Computed values

C15 ZrCo$_{2}$ by RPBE -> density of states within about 0.2 eV of the Fermi energy 1.248 states/eV per atom, degree of spin polarisation around E$_{F}$ -33.06 %, max. atomic spin moment m$_{s}$ 0.601 μ_B
ordered RuGe$_{0.5}$Si$_{0.5}$ (space group P2$_{1}$), -3% biaxial strain in the (001) plane, other dimensions held by PBEsol (remark: doubtful) -> total energy per atom referenced to zero strain 40.38 meV/atom
ordered In$_{0.5}$Ga$_{0.5}$S$_{0.5}$Se$_{0.5}$ (space group R3m), -1.5% uniaxial strain along [11-20] by r2SCAN+D3(BJ) -> m$_{e}$* 0.16 m₀
LaCrO3 (space group R-3c), +0.75% uniaxial strain along [0001] by PBEsol -> net spin moment 0.00 μB per atom
wurtzite SiGe (space group P63mc) by GFN1-xTB (tight binding) -> G$_{Hill}$ 37.86 GPa, Young's modulus E in the Hill approximation 97.34 GPa, relative energy E$_{rel}$ (reference: Pmma structure) 31.34 meV/atom
AlB$_{2}$N$_{3}$ (space group Fmm2), at 2 GPa by r2SCAN+rVV10 -> average volume per atom 9.6 Å³/atom
Rb2HgF4 (space group I4/mmm), on the lattice of Cs2HgF4 by r2SCAN -> theoretical E$_{g}$ (direct) 3.706 eV
SrCu$_{2}$B$_{2}$O$_{6}$ (space group I4/mcm), +2% biaxial strain in the (100) plane by PET-OMat-S+D3(BJ) (machine-learned potential) (remark: not the ground state) -> total energy per atom referenced to zero strain 4.639 meV/atom, average in-plane stress (σ$_{xx}$ + σ$_{yy}$)/2 (tensile > 0) 2.922 GPa
Sc$_{2}$ZrHfO$_{7}$ (space group Cmc2$_{1}$) by LDA -> theoretical E$_{g}$ (direct) 3.026 eV
Cs$_{2}$FCl (space group P4/mbm), on the lattice of Cs2FBr by SevenNet-0 (machine-learned potential) -> minimum optical phonon frequency ω$_{min}$ at the Γ point (imaginary modes negative) -51.96 cm⁻¹
ordered Al$_{0.75}$In$_{0.25}$ (space group Pm$\bar{3}$m), +1.5% biaxial strain in the (111) plane by LDA -> minimum optical phonon frequency ω$_{min}$ at the Γ point (imaginary modes negative) 67.80 cm⁻¹
ZrTaSiGe (space group Pmm2), at 8 GPa by PBE -> density of states within about 0.2 eV of the Fermi energy 0.429 states/eV per atom
HfSnPt$_{2}$S$_{8}$ (space group C2/m) by PBE -> m$_{e}$* 0.39 m₀
FeCo$_{2}$Ni (space group P4/mmm), +2% uniaxial strain along [100], other dimensions held by PBE -> density of states within about 0.2 eV of the Fermi energy 0.913 states/eV per atom, degree of spin polarisation around E$_{F}$ -54.24 %, max. atomic spin moment m$_{s}$ 2.560 μ_B
Ru$_{2}$PtNiAl$_{4}$ (space group P4/mmm) by MACE-MPA-0 (machine-learned potential) (remark: without LO-TO splitting) -> highest-frequency Γ mode without LO–TO splitting 373 cm⁻¹
CdNi$_{2}$O$_{4}$ (space group Fd$\bar{3}$m), on the lattice of ZnNi2O4 by PBEsol -> net spin moment 0.28 μB per atom